compound  space group  system  functional  remark  γ_surf [J/m²]  expt.
TiWC2  R-3m  (10-10) surface, film 4.4 angstroms in thickness  PET-OMAD-S (machine-learned potential)  -  3.7  -
Nb3AsP2  Imm2  (010) surface, film 10.1 angstroms in thickness  AM05  doubtful: it includes the strain energy of another functional's geometry  2.7  -
hcp Pd  -  (10-10) surface, film 9.4 angstroms in thickness  PW91  doubtful: it includes the strain energy of another functional's geometry  1.4  Pd (fcc, Fm-3m): mean surface energy = 2.1 J/m²
CO2  P3121  (0001) surface, film 7.7 angstroms in thickness  DFT (PBEsol)  -  -0.8  -
In2GaSb3  Imm2  (010) surface, 6.9 Å film  DFT (PBE)  -  0.4  -
tetragonal rutile SnO2  -  (001) surface, film 6.4 angstroms in thickness  DFT (PBEsol)  -  1.8  -
B20 CoSi  -  (001) surface, film 8.8 angstroms in thickness  PET-OMAD-S+D3(BJ) (machine-learned potential)  -  3.1  -
Sn5Sb  Cm  (010) surface, 9.1 Å film  DFT (PBE)  -  0.4  -
Ni2GeSi  Pmn21  (100) surface, 8.4 Å film  DFT (PBE)  doubtful: it includes the strain energy of another functional's geometry  1.6  -
Hg2SSe  P3m1  (11-20) surface, 4.2 Å film  DFT (r2SCAN)  -  0.1  -
ordered PbTe0.5S0.5  R-3m  (11-20) surface, film 6.5 angstroms in thickness  DFT (LDA)  doubtful: it includes the strain energy of another functional's geometry  0.6  -
Sc4YN5  Immm  (010) surface, film 6.9 angstroms in thickness  PET-OMAD-S (machine-learned potential)  -  1.3  -
ordered Hf0.5Ti0.5CuGe  I4mm  (100) surface, film 3.7 angstroms in thickness  DFT (PBEsol)  -  2.2  -
reidite (ZrSiO4)  -  (001) surface, film 10.5 angstroms in thickness  rigid-ion Morse (force field)  -  1.7  -
TaTiHfN3  P3m1  (11-20) surface, film 7.7 angstroms in thickness  DFT (r2SCAN)  doubtful: it includes the strain energy of another functional's geometry  2.7  -
TiWN  P3m1  (11-20) surface, 6.0 Å film  PET-MAD-S 1.6 (machine-learned potential)  -  2.9  -